formula & symmetry & theory & result \\
\hline
SmCrGe3 & P6_3/mmc & r2SCAN & largest local spin moment inside an atomic sphere, neglecting 4f moments 2.65 μB; energy change from the most favourable altermagnetic order to the most favourable competing order -80 meV per magnetic atom \\
Nb2InB & R-3m & r2SCAN & unscreened Drude ħω_p 2.71 eV; lowest plasmon excitation energy 18.40 eV; solar absorptance of an opaque sample 46 %; visible light transmittance of a 10 nm film 23 %; hyperbolic window width 0.00 eV; average interband ε₂ between 800 and 2500 nm 35 \\
La2Ir2Ge2C & C2/m & r2SCAN & bulk elastic modulus 104 GPa \\
CeAsO3 & P21/c & r2SCAN+U & elastic tensor component C46 3.4 GPa \\